Computed values

| crystal | system | functional | remark | result |
|---|---|---|---|---|
| InP (F-43m) with Si on 3.12% of the P sites (6.1×10²⁰ cm⁻³) | periodic array of neutral dopants, at the undoped r2SCAN+rVV10 lattice, no spin-orbit coupling | r²SCAN | not checked against measurements | hole Fermi energy (Ev − EF) with the acceptors replaced by host atoms and their holes compensated by jellium 0.175 eV |
| bare C54-TiSi2(001) | reaction Mo(MeCp)(CO)2(NO) → O* + C8H7MoNO2* (Mo(MeCp)(CO)2(NO) = dicarbonyl(methylcyclopentadienyl)(nitrosyl)molybdenum), 1.57 nm² cell, gas at 10 Pa | transition-state theory on r2SCAN+rVV10 | this method missed its lab check on sticking probabilities; other bonds change too; the adsorbed molecule has a nearly broken bond; the slab has a lower form | Arrhenius activation energy of the reaction from the adsorbed state at 250 °C 0.14 eV; lg(A/s⁻¹) for the forward reaction of the adsorbed reactant, T = 250 °C 12.9; log10(k/s⁻¹) from the adsorbed state at 250 °C 11.5 |